Computed values

According to r2SCAN, FrK3Cl4 (Cmmm) has a unit-cell edge length a of 9.302 angstrom, a length of lattice vector b of 13.09 angstrom and a unit cell dimension c of 4.593 angstrom.
According to PBEsol, antimony replacing tin (3-fold site) in Sn2Ge4SeTe5 (P3m1) (1 in 6) has a unit-cell edge length a of 4.168 angstrom, a unit cell dimension c of 21.31 angstrom, an average distance from the dopant site to its 3 nearest neighbors of 2.841 angstrom and a relative change in volume per atom of -0.737 %.
According to r2SCAN, Ni6SbTe2 (I4mm) has a unit-cell edge length a of 3.796 angstrom, a unit cell dimension c of 18.93 angstrom, a mass per unit volume of 8.877 g/cm³, a mean nearest-neighbour (NN) spacing of 2.527 angstrom and a smallest interatomic separation of 2.476 angstrom.
At the r2SCAN level, CoAgCu5 (R3m) shows a unit-cell edge length a of 2.590 angstrom, a unit cell dimension c of 44.60 angstrom, a mass per unit volume of 9.316 g/cm³, a mean nearest-neighbour (NN) spacing of 2.536 angstrom and a smallest interatomic separation of 2.521 angstrom.